transition-state theory on rev-vdW-DF2//r2SCAN+rVV10 gives the reaction SiMe3(NMe2) → SiMe3* + NMe2* (opening one of the surface's Si-N bonds; SiMe3(NMe2) = (dimethylamino)trimethylsilane) on amorphous Si3N4 with 4.3 F and 4.3 NH per nm² (1.16 nm² cell, gas at 10 Pa) (remark: this method missed its lab check on sticking probabilities; its edge-sharing tetrahedra may be unusually reactive; one patch of a glass that a learned potential made; the product can fall back, so it assumes a further step that takes 1 s; the saddle covers only part of the step; the slab has a lower form; with estimated vibrations) a base-10 logarithm of the per-site net rate in s⁻¹ at 150 °C, assuming no competing reactions of -9.0, a base-10 logarithm of the per-site net rate in s⁻¹ at 250 °C, assuming no competing reactions of -10.4, a base-10 logarithm of the per-site net rate in s⁻¹ at 350 °C, assuming no competing reactions of -11.4 and a base-10 logarithm of the per-site net rate in s⁻¹ at 450 °C, assuming no competing reactions of -12.0.

transition-state theory on optB88-vdW//r2SCAN+rVV10 predicts that the reaction O-[C3H9Si]* + Ru(EtCp)2 → O-Ru(EtCp)* + [C3H9Si]EtCp (Ru(EtCp)2 = bis(ethylcyclopentadienyl)ruthenium) at a full inhibitor layer of (dimethylamino)trimethylsilane (bound by SiMe3(NMe2) + H* → SiC3H9* + C2H7N; 2.8 per nm²), less one molecule per cell, on a-SiO2 with an OH site density of 4.1 sites/nm² (1.45 nm² cell, gas at 10 Pa) (remark: not checked against measurements; a higher saddle may lie on the way; from a constrained structure, not a true saddle; one patch of a glass that a learned potential made; the separated products may be too high; the slab has a lower form; with estimated vibrations) has a base-10 logarithm of the per-site net rate in s⁻¹ at 150 °C, assuming no competing reactions of -39.1, a base-10 logarithm of the per-site net rate in s⁻¹ at 250 °C, assuming no competing reactions of -31.9 and a base-10 logarithm of the per-site net rate in s⁻¹ at 350 °C, assuming no competing reactions of -27.2.

transition-state theory on rev-vdW-DF2//r2SCAN+rVV10 predicts that the reaction [C4H10O3P]* + MoCl5 → Cl* + [C4H10O3P]MoCl4* at a full inhibitor layer of butylphosphonic acid (bound by BuPO3H2 → PC4H10O3* + ½ H2; 5.7 per nm²), less one molecule per cell, on clean Ru(0001) (1.57 nm² cell, gas at 10 Pa) (remark: not checked against measurements; each molecule is taken to wait as the bound ion; from a constrained structure, not a true saddle; includes a rearrangement of the surface; other bonds change too; the adsorbed precursor is ionized, so this holds only at about one per cell; the reference layer relaxed to a lower form; the top may be a constrained point on the way into the layer; with estimated vibrations) has a base-10 logarithm of the per-site net rate in s⁻¹ at 250 °C, assuming no competing reactions of 0.0, a base-10 logarithm of the per-site net rate in s⁻¹ at 400 °C, assuming no competing reactions of 1.4 and a base-10 logarithm of the per-site net rate in s⁻¹ at 550 °C, assuming no competing reactions of 1.0.

transition-state theory on optB88-vdW//r2SCAN+rVV10 predicts that the reaction O-H* + Ru(EtCp)(NC4H4) → O-Ru(EtCp)* + pyrrole (Ru(EtCp)(NC4H4) = (ethylcyclopentadienyl)(pyrrolyl)ruthenium) on a-Al2O3 with an OH site density of 7.2 sites/nm² (1.11 nm² cell, gas at 10 Pa) (remark: r2SCAN+rVV10 missed its lab check on sticking probabilities; a lower path may exist; one patch of a glass that a learned potential made; the slab has a lower form) has a base-10 logarithm of the per-site net rate in s⁻¹ at 150 °C, assuming no competing reactions of -6.6, a base-10 logarithm of the per-site net rate in s⁻¹ at 250 °C, assuming no competing reactions of -2.7, a base-10 logarithm of the per-site net rate in s⁻¹ at 350 °C, assuming no competing reactions of 0.0 and a base-10 logarithm of the per-site net rate in s⁻¹ at 450 °C, assuming no competing reactions of 1.2.

transition-state theory on rev-vdW-DF2//r2SCAN+rVV10 gives the reaction O-H* + Hf(MeCp)2Me2 → O-Hf(MeCp)Me2* + MeCpH (Hf(MeCp)2Me2 = dimethylbis(methylcyclopentadienyl)hafnium) at a full inhibitor layer of (dimethylamino)trimethylsilane (bound by SiMe3(NMe2) + H* → SiC3H9* + C2H7N; 2.5 per nm²), less one molecule per cell, on a-HfO2 with an OH site density of 6.7 sites/nm² (1.19 nm² cell, gas at 10 Pa) (remark: not checked against measurements; one patch of a glass that a learned potential made; with estimated vibrations) a base-10 logarithm of the per-site net rate in s⁻¹ at 150 °C, assuming no competing reactions of -24.4, a base-10 logarithm of the per-site net rate in s⁻¹ at 250 °C, assuming no competing reactions of -20.3 and a base-10 logarithm of the per-site net rate in s⁻¹ at 350 °C, assuming no competing reactions of -17.4.

transition-state theory on rev-vdW-DF2//r2SCAN+rVV10 gives the reaction HfCp(NMe2)3 → C11H22HfN3* + H* (by C-H scission; HfCp(NMe2)3 = (cyclopentadienyl)tris(dimethylamido)hafnium) at a full inhibitor layer of iodoethane (bound by EtI → C2H4* + I* + ½ H2; 2.7 per nm²) on clean W(110) (1.48 nm² cell, gas at 10 Pa) (remark: not checked against measurements; a product has no bond to the surface, and might desorb; an unconfirmed saddle; assumes that the H is carried off; the inhibitors move aside, over an unknown barrier; with estimated vibrations) a base-10 logarithm of the per-site net rate in s⁻¹ at 150 °C, assuming no competing reactions of -8.0, a base-10 logarithm of the per-site net rate in s⁻¹ at 250 °C, assuming no competing reactions of -7.9 and a base-10 logarithm of the per-site net rate in s⁻¹ at 350 °C, assuming no competing reactions of -7.7.